First-principles data

Crystal & Symmetry & Case & Theory & Result \\
\hline
Ca1 Cl4 K2 & #12 & +2% biaxial strain in the (010) plane & DFT-r2SCAN & distance from K to its farthest first-shell neighbor 3.666 angstrom; (010) out-of-plane strain -0.983 % \\
K2Li4BiSb & Pmm2 & -0.75% uniaxial strain along [001] & DFT-HSE06 & distance from K to its farthest first-shell neighbor 3.857 angstrom; average lateral strain 0.211 % \\
orthorhombic KNbO$_{3}$ & - & -2.4% biaxial strain in the (001) plane & DFT-r2SCAN & distance from K to its farthest first-shell neighbor 3.099 angstrom; (001) out-of-plane strain 1.805 % \\
K2PtSe2 & Immm & - & DFT-r2SCAN & distance from K to its farthest first-shell neighbor 4.268 angstrom \\